Computed values

We ran LDA on r2SCAN+rVV10 geometries on a free-standing (111) film of 5 cation layers cut from non-polar orthorhombic (Pbcn) Hf0.5Zr0.5O2 (indexed on a 4.9 × 5.7 × 5.2 Å cell, Hf and Zr in alternate planes, with 2 × (O replaced by NH) on each face per 48 Å² cell) (remark: not checked against measurements; it may have no barrier to the lower form; sensitive to the arrangement of H; only metastable) and found that its magnitude of the vacuum-level step across the film is 0.12 eV.

We ran r2SCAN ΔSCF on a metal with a share of the trapped electrons at an O vacancy (charge 0) in amorphous In-Ga-Zn oxide (In:Ga:Zn = 2:1:1) (remark: not checked against measurements; a learned potential made the glass; some sites may ionize in a larger cell; some sites include a lasting rearrangement of the glass) and found that its In 3d XPS binding-energy shift from the element's average in the defect-free film (mean over the 10 sites 5-fold coordinated by O) is -0.40 eV.

We ran DD-RSH-CAM on P on Se's site in MgZn7Se8 [F-43m] (an ordered alloy, on the 16e site with 3 Zn + 1 Mg neighbours at a mean 2.47 Å) (remark: a charge may not be stable; a lower state may be missing; a further charge may be stable; this method missed its lab check) and found that its maximum stable charge state is 1 e.

When the Si adatom on Si-terminated C49 ZrSi2(110) (top atoms shifted to the lowest form found in the cut's own cell) is calculated with RPBE (remark: not checked against measurements; its lowest form is Si vacancy plus 2 × Si adatom; may not be converged with the cell's size; this form of the face wouldn't be stable in equilibrium), the 300 °C effective formation energy referred to the bulk crystal at stoichiometry is -0.54 eV.

When a parallel bilayer of CdI2-type ZnBr2 on GaSe in AbbA BcA stacking (sites lettered from the bottom, anions in capitals, strained to a common lattice) is calculated with optB86b-vdW (remark: not checked against measurements), the E_v vs. top-surface vacuum level is -5.885 eV and the CBM energy referenced to the top-surface vacuum level is -3.978 eV.

We ran rev-vdW-DF2 on the reaction Ir(C2H4)2(acac)* → Ir(C2H4)(acac)* + C2H4* on Ir(111) precovered with 5.6 NH per nm² (1.61 nm² cell, acac: acetylacetonate) (remark: this method missed its lab check on clean surfaces' barriers; the layer has a lower arrangement that the search missed; the layer rearranges into a higher form than its reference, and a lower one may exist; the search may have missed a lower arrangement of the layer; the clean surface's value is doubtful; it binds differently on the clean surface) and found that its change in transition-state energy from the clean surface, with both energies relative to the gas is 1.76 eV.

When a Cu substitutional on Ge (Cu_Ge) in rutile germanium oxide (charge -2, spin 1/2, about C2h symmetry, nucleus: Ge with 6 O at 1.79 to 1.93 Å, 3.44 Å from the atom with the most spin, mean of 4 alike) is calculated with HSE06 hybrid DFT (remark: the isotropic part lacks core polarization), the ⁷³Ge Fermi contact hyperfine interaction is 0.93 MHz and the ⁷³Ge axial hyperfine parameter b (defined by A∥ = a + 2b) is -0.06 MHz.

We ran RPBE on rescaled PBEsol geometries on adsorbed atomic C on the (100) surface of TiN [Fm-3m] (unreconstructed, with the step along [010], on the vicinal (501) surface with terraces 10.5 Å wide, one C per 8.4 Å of step) (remark: the same calculation in r2SCAN+rVV10 missed its lab check; a single point with large forces left, so relaxing it would change the energy; the surface rearranges with the guest at the step, so a lower structure may exist) and found that its energy gain on moving from the preferred terrace site to the preferred step site (positive if more stable at the step) is 1.49 eV, its step energy change Δβ per unit length (C moved from terrace to step) is -173 meV/Å, its log10 enrichment factor of the preferred step site over the preferred terrace site from dilute-limit Boltzmann statistics at 25 °C is 25.1, its log10 enrichment factor of the preferred step site over the preferred terrace site from dilute-limit Boltzmann statistics at 200 °C is 15.8 and its log10 enrichment factor of the preferred step site over the preferred terrace site from dilute-limit Boltzmann statistics at 400 °C is 11.1.

We ran PBEsol on r2SCAN geometries on Ga on Ta's site in Ta2C [P-3m1] (rich limits set by the pure elements or spontaneous vacancies, ignoring other compounds) (remark: not checked against measurements) and found that its defect formation energy of dissolved Ga, Ta-rich chemical potentials, bulk Ga reference is 2.72 eV and its defect formation energy of dissolved Ga, C-rich chemical potentials, bulk Ga reference is 1.72 eV.

We ran rev-vdW-DF2 on layer of Ni adatoms on the Al-terminated (10-11) surface of Ni2Al3 (1.21 nm² cell) (remark: lies above a mixture of thinner and denser layers in rev-vdW-DF2) and found that its φ (coverage 14.9 nm⁻²) is 4.91 eV, its average net Bader charge on each adsorbate at 14.9 nm^-2 is -0.84 e, its φ (coverage 16.5 nm⁻²) is 4.98 eV and its average net Bader charge on each adsorbate at 16.5 nm^-2 is -0.75 e.

When N_O in amorphous In-Ga-Zn-O (In:Ga:Zn = 2:3:1) (at an O site originally bonded to Ga at 1.98 Å, In at 2.14 Å, In at 2.20 Å, In at 2.28 Å) is calculated with HSE06 (relaxed in HSE06) (remark: a learned potential made the glass; not checked against measurements, and a related check on crystals missed; one site in one model), the effective correlation energy U is -1.87 eV.

When the reaction Cl* + H* → HCl(g) (recombinative desorption) at two bonded surface atoms (In-Cl and N-H) on otherwise clean (10-10)-oriented InN surface (1.61 nm² cell) is calculated with r2SCAN+rVV10 (remark: not checked against measurements), the reaction energy ΔE_r to the isolated products is 3.28 eV, the ΔE_rxn (adsorbed products, before desorption) is 2.79 eV and the energy of desorption of the gaseous product is 0.49 eV.

We ran HSE06 ΔSCF on r2SCAN+rVV10 geometries on a Fe atom (in C8H17FeN2; bonded to 2 N, and to 2 O of the surface) of the adsorbed product of the step O-H* + Fe(iPr-amd)2 → O-Fe(iPr-amd)* + HiPr-amd (iPr-amd = N,N'-diisopropylacetamidinato) on hydroxylated α-cristobalite SiO2(101) (single silanols, 4.9 OH/nm²) (coverage 0.61 per nm²) (remark: its lab check passed, but had no case like this; its calibration, in a metal, may not carry over; the product may have lower forms; less sure, as electrons probably drifted into a level that the hole pulls down; about the mean of a spin-split line; functionals disagree widely; less sure for a transition metal in a compound) and found that its Fe 2p3/2 binding energy (referenced to the vacuum level of the adsorbate-free surface, calibrated to one measured line) is 715.13 eV.

We ran r2SCAN + T-matrix and Boltzmann transport on an interstitial Zn atom (Zn_i) in beta-gallia [C2/m] (charge +2, no free-carrier scattering, 1e20 defects/cm³, averaged over directions) (remark: this method missed its lab check on dopants that give free carriers; the defect's scattering is probably a little low) and found that its 200 K lattice thermal conductivity is 19.3 W m-1 K-1, its 400 K lattice thermal conductivity is 10.3 W m-1 K-1 and its 600 K lattice thermal conductivity is 7.20 W m-1 K-1.

When the reaction N-H* + Al(NMe2)3 → N-Al(NMe2)2* + HNMe2 (first ligand exchange) on (0001) face of β-Si3N4 bearing 6.0 NH2 and 6.0 NH per 100 Å² (1.50 nm² cell) is calculated with transition-state theory on HSE06-D3(BJ)//r2SCAN+rVV10 (remark: r2SCAN+rVV10 missed its lab check on barriers; the products lie above the transition state), the log10 k for the surface reaction of the adsorbed reactant (k in s⁻¹, 100 °C) is 5.4, the log10 k for the surface reaction of the adsorbed reactant (k in s⁻¹, 200 °C) is 6.8, the log10 k for the surface reaction of the adsorbed reactant (k in s⁻¹, 300 °C) is 7.8 and the log10 k for the surface reaction of the adsorbed reactant (k in s⁻¹, 400 °C) is 8.5.

We ran r2SCAN meta-GGA on dissolved Ca in MoP [P-6m2] (rich limits set by the pure elements or spontaneous vacancies, ignoring other compounds) (remark: this method missed its lab check; this route is in doubt) and found that its Mo-rich equilibrium activation enthalpy of diffusion via V_Mo, with its most stable site as the zero of energy is 6.02 eV and its equilibrium E_a for Mo-vacancy-assisted diffusion from the ground-state site, P-rich is 4.61 eV.

We ran HSE06 on r2SCAN geometries on an O atom (bonded to 2 Ga and 1 Zn at 1.82 to 1.99 Å) in amorphous multicomponent oxide with In, Ga and Zn cations in a mole ratio of 1:3:2 (defect-free, quenched sample 6) (remark: such values missed their lab check; a learned potential made the glass) and found that its nuclear quadrupole coupling constant C_Q of ¹⁷O is -4.65 MHz.

When a Zn atom (bonded to 4 O; 3.42 Å from the defect) at an O vacancy (charge 0; the missing O was bonded to 2 In and 1 Zn; nearest metals In at 2.0 Å, In at 2.1 Å, Zn at 2.6 Å, Zn at 2.8 Å and Zn at 3.4 Å) in amorphous In-Zn-O with In:Zn = 1:3 is calculated with r2SCAN meta-GGA (remark: such values missed their lab check; a learned potential made the glass; it may ionize in a larger cell), the ⁶⁷Zn quadrupole coupling constant (C_Q) is 18.0 MHz and the quadrupolar asymmetry parameter η_Q is 0.41.

We ran r2SCAN meta-GGA on Si-substituted cubic BN (F-43m) ([Si] = 1.3×10²¹ cm⁻³, 1.56% of N sites) (periodic array of neutral dopants, at the undoped r2SCAN lattice, site symmetry 3m, no spin-orbit coupling) (remark: not checked against measurements; another form is close in energy, and other methods may prefer it) and found that its Ω_cell × rms hole–dopant matrix element M_kk′ for k and k′ 0.75 Å⁻¹ apart at 0.30 eV from the band edge is 15 eV Å³.

We ran rev-vdW-DF2//r2SCAN+rVV10 on acetylacetone (enol) adsorbed on hydroxylated α-Al2O3(1-102), with 4.1 terminal OH and 4.1 bridging OH per nm² (coverage 0.82 per nm², intact) (remark: not checked against measurements; at best metastable, as a reacted form is lower in r2SCAN+rVV10) and found that its adsorption energy E_ads (negative = exothermic) is -1.50 eV.

We ran harmonic transition-state theory on r2SCAN+rVV10//rev-vdW-DF2 on the reaction Rh(MeCp)(chd)* → Rh(MeCp)* + chd* on Rh(111) precovered with 10.2 H per nm² (1.57 nm² cell, chd: 1,3-cyclohexadiene) (remark: the same calculation in rev-vdW-DF2 missed its lab check on clean surfaces' barriers; the saddle is mainly another motion than the bond's breaking; the slab's lower magnetic state isn't used; may be too fast, as any rise to the separated fragments isn't counted) and found that its log10 of the forward rate constant in s⁻¹ at 200 °C is -3.0, its log10 of the forward rate constant in s⁻¹ at 300 °C is -0.3 and its log10 of the forward rate constant in s⁻¹ at 400 °C is 1.6.

We ran RPBE on r2SCAN geometries on Zn migration by the vacancy mechanism in WC [P-6m2] (on C's site, paired with a vacancy of C) (remark: not checked against measurements; activation energies built on it missed their lab check) and found that its activation energy for migration within the (001) plane is 2.78 eV, its upper bound on the 3D migration barrier is 5.42 eV and its E_saddle,max (solute hops) − E_min (solute–vacancy pair) is 1.10 eV.

We ran r2SCAN-D4//ωB97X-D3(BJ) on the reaction of SnClI with HI to form SnI2 and HCl in the gas phase (remark: the same calculation in ωB97M-V missed its lab check on activation energies; the saddle lies below the separated products) and found that its enthalpy of activation at 298 K (singlet pathway, from separated reactants) is -28.5 kJ/mol.

We ran HISS on N substituting for O near the a-Al2O3/a-InGaZnO4 interface (6.5 Å into the amorphous InGaZnO4 from interface 1) (remark: one site in one model; a metastable level in HSE06; the glass itself may hold the carrier; includes a wider rearrangement of the stack; an unsure charge correction; its depth differs with its charge; the same calculation in HSE06 missed its lab check) and found that its +7/+6 trap level above the valence band edge of amorphous InGaZnO4 is 2.83 eV.

When C49-TiSi2(021), Si-terminated, with one Si at 5.1 Å depth replaced by Sn (axes a < c < b) is calculated with rev-vdW-DF2 (remark: the real surface would probably be partly covered by its own adatoms), the vertical offset of Sn above the highest atoms of the clean substrate is -5.05 Å, the shift of Sn from its lattice site is 0.05 Å, the nearest-neighbor Sn–Si distance is 2.65 Å, the nearest-neighbor Sn–Ti distance is 2.72 Å, the Bader charge on Sn is -0.21 e and the maximum host-atom displacement is 0.17 Å.

We ran HISS on a Ga dangling bond (backed by two As and one O) with Ge in place of the Ga near the interface of Al2O3 on Ga-terminated GaAs(001) (0.7 Å into the GaAs from interface 1, the upper cation-terminated (001) face of GaAs against Al2O3) (remark: one site in one model; one charge is only metastable; the same calculation in HSE06 missed its lab check) and found that its +2/+1 trap level above the GaAs valence band edge is -0.14 eV.

When the cleavage of the Sc–N bond by aqueous OH⁻ in the ScCl2(H2O)-NHSc(OH)2(H2O) cluster model of ScN (3 further explicit waters, etchant at 1 mol/L, hydrolysis) is calculated with PBE0-D3(BJ)/SMD//B3LYP-D4 (remark: this method missed its lab check; includes the metal's uptake of water; the metal may hold too few waters; forms with a further bridge, which can be much lower, were left out), the reactant-complex free energy at 25 °C, referenced to the free reactants is -105.5 kJ/mol, the ΔG(TS) relative to separated reactants (Sc–N bond breaking, H transfer, 25 °C) is -49.7 kJ/mol and the ΔG of the product complex vs. separated reactants (25 °C) is -158.6 kJ/mol.

We ran r2SCAN meta-GGA on an O atom (bonded to 2 In and 2 Zn; 3.47 Å from the defect) at interstitial H (charge +1; as a hydroxyl; nearest metals Zn at 2.5 Å, Zn at 2.5 Å, Zn at 2.5 Å, In at 2.7 Å and In at 2.8 Å) in amorphous In-Zn-O with In:Zn = 1:1 (remark: not checked against measurements; a learned potential made the glass; includes a lasting rearrangement of the glass; without the cell's charged background, about 0.2 eV higher per unit of positive charge; with the core hole its sign may differ) and found that its initial-state ΔBE(O 1s) vs. the O mean in the defect-free film is 0.47 eV and its initial-state O 1s core-level binding energy shift relative to the same atom in the defect-free structure is 0.09 eV.

We ran r2SCAN with HSE06 band edges on a Ce substitutional on Be (Ce_Be) in wurtzite beryllia (remark: an unsure finite-size correction; such peaks were too low in GaN; not checked against measurements) and found that its PL peak position for radiative electron capture by the +2 charge state is 5.31 eV.

When Be on B's site next to interstitial H in h-BN [P63/mmc] (at the measured lattice, charge 0, Cs symmetry) is calculated with RPBE, the length of the defect's H-N bond is 1.033 Å and the H...N separation between the hydrogen of the defect and the closest acceptor it points towards is 2.35 Å.

We ran r2SCAN+rVV10 on rescaled rev-vdW-DF2 geometries on substitutional Nb on one Si site 3.2 Å below the Si-terminated Mo3Si(110) surface (remark: the same calculation in rev-vdW-DF2 missed its lab check on pure metals) and found that its substitution energy E_sub (Nb on the Si site, elemental solid reference states) is 2.09 eV.

We ran r2SCAN+rVV10 on polar orthorhombic (Pca21) Hf0.5Zr0.5O2 with Sr on 3.12% of the cation sites and compensating vacancies on 1.56% of the O sites ((001) film at -2% biaxial strain, one quasi-random Zr16Hf15SrO63 cell, uniform polarization reversal through the tetragonal structure) (remark: this method missed its lab check; real films switch at far lower fields) and found that its forward intrinsic coercive field (maximum-slope estimate from the switching path) is 11.3 MV/cm and its intrinsic switching field from the maximum slope of the energy path, backward is 6.5 MV/cm.